Fe on the Ru site (Fe_Ru) in PdRuF6 (R-3, No. 148) (substitution level 1/4) was studied in r2SCAN+rVV10, where its N(E) within ~0.4 eV of EF equals 0.199 states/eV per atom, its electron spin polarization in an energy window around EF equals -96.00 %, its total magnetic moment per cell equals 4 Bohr magnetons and its max. atomic spin moment ms equals 4.090 Bohr magnetons.